Simulation summary

[r²SCAN] AgMgGaTe3 [I-42d]: crystal density = 5.11 g cm⁻³, decomposition energy (negative if stable) = 15 meV/atom, cohesion energy = 2.94 eV per atom
[r²SCAN] alpha-Ta, single tin impurity atom: enthalpy of solution of Sn substituting for Ta = -0.32 eV, enthalpy of solution of Sn substituting for Ta at the solubility limit = 0.55 eV, misfit volume of substitutional tin on the tantalum sublattice = 2.8 Å^3
[r2SCANh] Cd2Ge2Sb3P [C2]: calculated minimum direct energy gap = 0.50 eV, crystal density = 5.53 g cm⁻³, decomposition energy (negative if stable) = 50 meV/atom
[derived from HSE06, and from the study of doping limits (r2SCAN+rVV10, against HSE06's band edges)] InAuZr [F-43m]: width of the Fermi-level window between the doping limits = 1.67 eV
[PBE0] Zr7VP16O56 [P-1] (remark: the magnetic order is undecided): maximum on-site magnetic moment = 0.80 Bohr magnetons, J_s = 0.01 T
[RPBE] FeMn3 [Pmmm], (110) facet (remark: relaxed again into space group P4/mmm): E_ads(O) from RPBE = -1.15 eV, E_ads(N) from RPBE = -1.15 eV, DFT-RPBE ΔΔE_ads(N − O) = -0.002 eV
[r²SCAN] TaAl3Ca3Si2O14 [P321]: crystal density = 4.02 g cm⁻³, decomposition energy (negative if stable) = 13 meV/atom, cohesion energy = 6.53 eV per atom [lab value: density = 4.04 g/cm³ (langasite type, single crystal, 298 K)]
[r2SCAN+U] UNiBa2O6 [Fm-3m], interstitial B: interstitial boron binding energy = 1.33 eV, ΔV_rel(B_i) = 23.2 Å^3, B-induced change in net cell magnetic moment (one atom added) = 3 Bohr magnetons
[r²SCAN] ZrMnO3 [R3c], (11-20) facet: surface energy per unit area = 1.46 J/m^2
[a hydrogen-like model (on r2SCAN's band mass)] rock-salt ZnO [Fm-3m], interstitial Cu (remark: a hydrogen-like estimate): donor transition level below the conduction band minimum = 0.01 eV
[r²SCAN] V16OSe15 [Fmm2]: crystal density = 5.85 g cm⁻³, decomposition energy (negative if stable) = 63 meV/atom, cohesion energy = 4.68 eV per atom
[r2SCAN+rVV10] Bi2TeS5 [Cmcm]: E_exf per unit area = 25.0 meV Å⁻², exfoliation energy excluding the vdW contribution = 13.82 meV Å⁻²
[r²SCAN] LaPd2O4 [I41/a], no spin: bulk modulus B_0 = 155 GPa
[r2SCAN+rVV10] Bi16Al31IrSb16 [C2], (101) facet: surface energy per unit area = 0.65 J/m^2
[r²SCAN] PdCuS2 [C2/m]: crystal density = 5.52 g cm⁻³, decomposition energy (negative if stable) = 128 meV/atom, cohesion energy = 3.73 eV per atom, N(E_F) = 0.09 per eV per atom
[r2SCAN+U] layered MnLiO2: shear modulus = 69 GPa, Young's modulus (Y) = 172 GPa